DFT results

Calculations on B2Co3Sm (P6/mmm, no. 191) (treated as non-magnetic) with GGA-PBE yield a ΔEf of -0.43 eV atom⁻¹.
With r2SCAN+D4, we obtain for BrN3S4 (P2_1/m, no. 11) a ΔEf of 0.40 eV atom⁻¹.
Calculations on N2OU3 (C2/m, no. 12) with r²SCAN yield a ΔEf of -1.89 eV atom⁻¹.
Calculations on Mn7VO12 (F-43m) with r²SCAN yield a ΔEf of -2.08 eV atom⁻¹.
With GGA-PBE, we obtain for GeLiY (P-62m, no. 189) a ΔEf of -0.74 eV atom⁻¹.
With r²SCAN, we obtain for F6FeMo (R-3, no. 148) a ΔEf of -2.65 eV atom⁻¹.
Calculations on lithium platinate (Li2PtO3) (C2/m, no. 12) (treated as non-magnetic) with r²SCAN yield a ΔEf of -1.50 eV atom⁻¹.
When NaHSO4·H2O (Cc) is measured, the formation enthalpy is -1421.7 kJ/mol for NaHSO4(H2O) (298.15 K). Calculations on matteuccite (NaHSO4·H2O) with r²SCAN yield a ΔEf of -1.45 eV atom⁻¹.